DFT-r2SCAN gives orthorhombic Sr2PtZn (space group Amm2, no. 38) an interband ε2 (3 eV) of 5.7 and an interband ε2 (5 eV) of 2.7.
DFT-r2SCAN predicts that orthorhombic La2AlSn2 (space group Immm, no. 71) has an interband ε2 (0.5 eV) of 32, an interband ε2 (0.75 eV) of 25, an interband ε2 (1 eV) of 24, an interband ε2 (1.25 eV) of 22, an interband ε2 (1.5 eV) of 23 and an interband ε2 (2 eV) of 20.
DFT-r2SCAN gives tetragonal CaCo2P2 (space group I4/mmm, no. 139) an interband ε2 (3 eV) of 7.9 and an interband ε2 (5 eV) of 8.2.
DFT-r2SCAN gives tetragonal La2Ni3AgAs4 (space group P-4m2, no. 115) an interband ε2 (3 eV) of 11 and an interband ε2 (5 eV) of 9.1.
DFT-r2SCAN predicts that WC-type vanadium mononitride has an interband ε2 (3 eV) of 26 and an interband ε2 (5 eV) of 12.
DFT-r2SCAN gives hexagonal La3RuAl3Ge2 (space group P-62m, no. 189) an interband ε2 (3 eV) of 23 and an interband ε2 (5 eV) of 7.8.
DFT-r2SCAN gives orthorhombic SrInAl (space group Ima2, no. 46) an interband ε2 (0.5 eV) of 23, an interband ε2 (0.75 eV) of 26, an interband ε2 (1 eV) of 30, an interband ε2 (1.25 eV) of 27, an interband ε2 (1.5 eV) of 26 and an interband ε2 (2 eV) of 31.
DFT-r2SCAN predicts that TaPt9In2 (space group P4/mmm) has an interband ε2 (3 eV) of 18 and an interband ε2 (5 eV) of 7.3.
DFT-r2SCAN gives cubic CaY6S8 (space group Fm-3m, no. 225) an interband ε2 (0.5 eV) of 1.6, an interband ε2 (0.75 eV) of 0.67, an interband ε2 (1 eV) of 0.61, an interband ε2 (1.25 eV) of 3.6, an interband ε2 (1.5 eV) of 3.2 and an interband ε2 (2 eV) of 0.89.
DFT-r2SCAN gives tetragonal BaMgAu2In (space group I-4m2, no. 119) an interband ε2 (3 eV) of 7.7 and an interband ε2 (5 eV) of 5.8.
DFT-r2SCAN gives tetragonal Y5Rh2Cu (space group I4/mcm, no. 140) an interband ε2 (0.5 eV) of 71, an interband ε2 (0.75 eV) of 50, an interband ε2 (1 eV) of 46, an interband ε2 (1.25 eV) of 30, an interband ε2 (1.5 eV) of 23 and an interband ε2 (2 eV) of 18.
DFT-r2SCAN gives cubic ZrRu3C (space group Pm-3m, no. 221) an interband ε2 (0.5 eV) of 31, an interband ε2 (0.75 eV) of 24, an interband ε2 (1 eV) of 20, an interband ε2 (1.25 eV) of 12, an interband ε2 (1.5 eV) of 8.5 and an interband ε2 (2 eV) of 17.
DFT-r2SCAN predicts that tetragonal La2Ir5P2 (space group P4/mmm, no. 123) has an interband ε2 (0.5 eV) of 12, an interband ε2 (0.75 eV) of 30, an interband ε2 (1 eV) of 60, an interband ε2 (1.25 eV) of 43, an interband ε2 (1.5 eV) of 31 and an interband ε2 (2 eV) of 24.
DFT-r2SCAN gives rhombohedral Sc8CAs3Se4 (space group R-3m, no. 166) an interband ε2 (3 eV) of 7.5 and an interband ε2 (5 eV) of 9.6.
DFT-r2SCAN predicts that tetragonal ordered Cu3Ge0.5Si0.5 (space group P4/mmm, no. 123) has an interband ε2 (0.5 eV) of 23, an interband ε2 (0.75 eV) of 20, an interband ε2 (1 eV) of 28, an interband ε2 (1.25 eV) of 31, an interband ε2 (1.5 eV) of 21 and an interband ε2 (2 eV) of 5.4.
DFT-r2SCAN gives orthorhombic Sc2HfPt3 (space group Immm, no. 71) an interband ε2 (3 eV) of 9.2 and an interband ε2 (5 eV) of 13.
DFT-r2SCAN predicts that orthorhombic Ru5RhAl6 (space group Cmmm, no. 65) has an interband ε2 (3 eV) of 11 and an interband ε2 (5 eV) of 5.6.
DFT-r2SCAN predicts that tetragonal Sc2NiRh (space group P4/mmm, no. 123) has an interband ε2 (3 eV) of 9.1 and an interband ε2 (5 eV) of 12.
DFT-r2SCAN gives tetragonal CaThH4 (space group P4/mmm, no. 123) an interband ε2 (0.5 eV) of 14, an interband ε2 (0.75 eV) of 22, an interband ε2 (1 eV) of 17, an interband ε2 (1.25 eV) of 5.2, an interband ε2 (1.5 eV) of 3.7 and an interband ε2 (2 eV) of 5.0.
DFT-r2SCAN predicts that β-PdZn (space group P4/mmm, no. 123) has an interband ε2 (0.5 eV) of 33, an interband ε2 (0.75 eV) of 18, an interband ε2 (1 eV) of 11, an interband ε2 (1.25 eV) of 8.2, an interband ε2 (1.5 eV) of 7.4 and an interband ε2 (2 eV) of 7.9.
DFT-r2SCAN gives tetragonal La6GaSn (space group P4/mmm, no. 123) an interband ε2 (3 eV) of 11 and an interband ε2 (5 eV) of 6.6.
DFT-r2SCAN gives tetragonal BaMg2RuGa (space group P4/mmm, no. 123) an interband ε2 (0.5 eV) of 11, an interband ε2 (0.75 eV) of 11, an interband ε2 (1 eV) of 7.7, an interband ε2 (1.25 eV) of 6.2, an interband ε2 (1.5 eV) of 8.1 and an interband ε2 (2 eV) of 6.8.
r2SCAN+rVV10 predicts that Y4P3 (space group R-3m) has an interband ε2 (0.5 eV) of 18, an interband ε2 (0.75 eV) of 25, an interband ε2 (1 eV) of 24, an interband ε2 (1.25 eV) of 15, an interband ε2 (1.5 eV) of 11 and an interband ε2 (2 eV) of 5.6.
DFT-r2SCAN predicts that monoclinic Cu8Ga2Si (space group C2/m, no. 12) has an interband ε2 (0.5 eV) of 74, an interband ε2 (0.75 eV) of 32, an interband ε2 (1 eV) of 19, an interband ε2 (1.25 eV) of 15, an interband ε2 (1.5 eV) of 12 and an interband ε2 (2 eV) of 11.